DFT results

According to HSE06, triclinic Ca3Ga2Te2O12 [P1, triclinic] has a computed minimum direct energy gap of 3.45 eV.